DFT results

RPBE run on β-yttrium disilicate in C2/m, no. 12 (remark: doubtful: it includes the strain energy of another functional's geometry) finished: structural energy difference relative to the P21/m form = -12.59 meV per atom